Formula, Space group, Theory, ΔE_Stokes(Eu²⁺) [eV]
monoclinic CaLu2HfO6, #7, r2SCAN+U ΔSCF, 1.47